Calculated properties

MS-PBEl run on CN2Nb6 (P-31m) finished: volume = 13.6 Å³/atom
HISS run on RhAl3 (C2/c) finished: volume = 14.4 Å³/atom
r²SCAN run on AlPtV6 (Pm-3) finished: volume = 13.6 Å³/atom
PET-MAD-S 1.6 (machine-learned potential) run on Al4AuCu (I422) finished: volume = 15.9 Å³/atom
r²SCAN run on Al3BP3As (Pmm2), -1% biaxial strain in the (001) plane finished: volume = 18.4 Å³/atom
GGA-PBEsol run on Al4BaSr (F-43m) finished: volume = 23.8 Å³/atom
GGA-PBEsol run on As3GePSiZn2 (P1) finished: volume = 21.1 Å³/atom
GGA-PBEsol run on CdPb3S6Sn2 (Pm) finished: volume = 24.2 Å³/atom